{"formula": "β-gallium oxide", "sg": "C2/m, #12", "case": "bromine-for-oxygen substitution, charge +2, spin 1/2, on the O site with 3 Ga at a mean 1.91 Å, about C1 symmetry, nucleus: Ga with 6 O at 1.90 to 2.08 Å, 2.08 Å from the atom with the most spin", "xc": "r²SCAN on HSE06 geometries", "remark": "this charge is never the stable one; the isotropic part lacks core polarization; in a test radical the isotropic part was over 25% off the all-electron value", "isotropic ⁶⁹Ga hyperfine coupling a [MHz]": -33.0, "axial ⁶⁹Ga hyperfine coupling b (A∥ = a + 2b) [MHz]": -0.77}
{"formula": "gallium arsenide", "case": "gallium-vacancy pair (Ga_As–v_As), charge +2, spin 1/2, about Cs symmetry, nucleus: Ga with 1 Ga at 2.45 Å and 3 As at 2.47 to 2.50 Å, 2.45 Å from the atom with the most spin", "xc": "DD-PBE0 on HSE06 geometries", "remark": "probably depends on the cell's size; the isotropic part lacks core polarization", "isotropic ⁶⁹Ga hyperfine coupling a [MHz]": -35.7, "axial ⁶⁹Ga hyperfine coupling b (A∥ = a + 2b) [MHz]": 0.51}
{"formula": "gallium nitride", "case": "iron-indium pair (Fe_Ga–In_Ga), charge 0, spin 5/2, about Cs symmetry, nucleus: Ga with 4 N at 1.94 to 1.96 Å, 3.19 Å from the atom with the most spin, mean of 2 alike", "xc": "DD-PBE0 on HSE06 geometries", "remark": "the isotropic part lacks core polarization", "isotropic ⁶⁹Ga hyperfine coupling a [MHz]": 6.81, "axial ⁶⁹Ga hyperfine coupling b (A∥ = a + 2b) [MHz]": 1.02}